Simulation summary

Calculations on bis(ethylcyclopentadienyl)ruthenium adsorbed on a full inhibitor layer of (dimethylamino)trimethylsilane (bound by SiMe3(NMe2) + H* → SiC3H9* + C2H7N; 3.1 per nm²), less one molecule per cell, on (-111) facet of monoclinic HfO<sub>2</sub> bearing 2.3 terminal and 2.3 bridging hydroxyl (OH) groups per square nanometer (1.31 nm² of surface per supercell) with transition-state theory on ωB97M-V//r²SCAN+rVV10 (remark: not checked against measurements; the reference layer relaxed to a lower form; with estimated vibrations) yield an Arrhenius activation energy for molecular desorption (250 °C) of 0.80 eV, a log10 k<sub>des</sub> (k<sub>des</sub> in s⁻¹) for desorption of the intact molecule at 150 °C of 8.7, a log10 k<sub>des</sub> (k<sub>des</sub> in s⁻¹) for desorption of the intact molecule at 250 °C of 10.5 and a log10 k<sub>des</sub> (k<sub>des</sub> in s⁻¹) for desorption of the intact molecule at 350 °C of 11.7.
Calculations on H2 adsorbed on methylated amorphous SiO2 (a model of SiOCH), with 2.8 Si-CH3 and 1.4 OH per nm², carrying the product of O-H* + Ru(EtCp)(NC4H4) → O-Ru(EtCp)* + pyrrole (1.45 nm² of surface per supercell) with transition-state theory on HSE06-D3(BJ)//r²SCAN+rVV10 (remark: not checked against measurements; one patch of a glass that a learned potential made; the reference surface relaxed to a lower form; the slab may have a lower form) yield an Arrhenius activation energy for molecular desorption (250 °C) of 0.50 eV, a log10 k<sub>des</sub> (k<sub>des</sub> in s⁻¹) for desorption of the intact molecule at 150 °C of 9.4, a log10 k<sub>des</sub> (k<sub>des</sub> in s⁻¹) for desorption of the intact molecule at 250 °C of 10.5, a log10 k<sub>des</sub> (k<sub>des</sub> in s⁻¹) for desorption of the intact molecule at 350 °C of 11.3 and a log10 k<sub>des</sub> (k<sub>des</sub> in s⁻¹) for desorption of the intact molecule at 450 °C of 11.8.